| Compound | Case | Method | Remark | Δ(E_vac − E_VBM) relative to the bare film (bulk VBM, mean of the two faces) [eV] |
|---|---|---|---|---|
| freestanding (001)-oriented Hf₀.₅Zr₀.₅O₂ thin film 3 cation layers thick, cut from the ferroelectric orthorhombic Pca2_1 phase | polar axis along c, alternating Hf and Zr planes, 1 OH⁻ adsorbed on the positive surface and 1 H⁺ on the negative surface per 26 Å² cell | r²SCAN+rVV10 | not checked against measurements; the bare film is only metastable; sensitive to the arrangement of H | -0.41 |
| a free-standing (101) film of 8 cation layers cut from polar orthorhombic (Pca21) HfO2 | polar axis c, at -1.5% biaxial strain, with 1 × (OH⁻ added on the positive face and H⁺ added on the negative face) per 35 Å² cell | HSE06 on r²SCAN+rVV10 geometries | not checked against measurements; the bare film is only metastable; sensitive to the arrangement of H | -0.52 |
| freestanding (011)-oriented ZrO₂ thin film 8 cation layers thick, cut from the ferroelectric orthorhombic Pca2_1 phase | biaxially strained by -1.5%, positive and negative faces capped with OH⁻ and H⁺ respectively, 1 of each per 37 Å² cell, polar axis [001] | HSE06 on r²SCAN+rVV10 geometries | not checked against measurements; the bare film is only metastable; sensitive to the arrangement of H | 0.23 |
| isolated GeO₂(001) slab of 6 cation planes built from the α-PbO₂-like Pbcn phase | 2 HF adsorbed per side per 46 Å², (2×1) surface unit cell, indices of the 4.3 × 5.3 × 4.8 Å bulk cell | one-shot HSE06 on r²SCAN+rVV10 orbitals and geometries | not checked against measurements; sensitive to the arrangement of H | -0.46 |